{"compound": "In2TeS", "space_group": "Pmn21", "system": "-1% uniaxial strain along [001]", "method": "B3LYP", "calculated direct band gap [eV]": 2.267}